Calculated properties

According to PBEsol, monoclinic Ni2PtIrSi4 (Pm) (+2.4% biaxial strain in the (100) plane, other dimensions held) has a mean NN distance of 2.367 Å, a minimum first-shell distance around Ni of 2.313 Å and a distance from nickel to the furthest atom in its first coordination sphere of 2.962 Å.

At the PBE level, an isolated sheet of ordered HfS0.5Se1.5 (+1.5% biaxial strain in its plane) shows a mean NN distance of 2.642 Å, a vertical height h between the lowest and highest atoms of 3.206 Å, a minimum first-shell distance around S of 2.565 Å and a distance from sulfur to the furthest atom in its first coordination sphere of 2.568 Å.

According to PBEsol, trigonal Lu2YF9 (P-3m1) (+3% uniaxial strain along [11-20], other dimensions held) (remark: doubtful) has a mean NN distance of 2.205 Å, a minimum first-shell distance around Lu of 2.132 Å and a distance from lutetium to the furthest atom in its first coordination sphere of 2.326 Å.

According to PBEsol, rhombohedral ordered Ta0.5Nb0.5C (R-3m) (on the lattice of TaMoC2) has a mean NN distance of 2.191 Å and a Nb-site bond length averaged over the 6 nearest neighbours of 2.202 Å.